bare TiN(100), reaction RuO4 → RuO4* (between the inhibitors) at a full inhibitor layer of 1-hexyne (bound by BuCCH → C6H9* + ½ H2; 5.6 per nm²), 1.78 nm² cell, gas at 10 Pa by transition-state theory on rev-vdW-DF2//r2SCAN+rVV10 (remark: not checked against measurements; from a constrained structure, not a true saddle; its electronic state is in doubt; the adsorbed precursor is ionized, so this holds only at about one per cell; the inhibitors move aside, over an unknown barrier; the top may be a constrained point on the way into the layer; with estimated vibrations) -> log10 of the forward rate constant from the adsorbed state (s⁻¹) at 250 °C 8.2